Simulation summary

With rev-vdW-DF2, we obtain for arsenic pentafluoride (space group P63/mmc, #194) a lattice energy of 32.6 kJ/mol. With r²SCAN+D4, we obtain for PtCOCl2 (space group P-4) a lattice energy of 128.1 kJ/mol.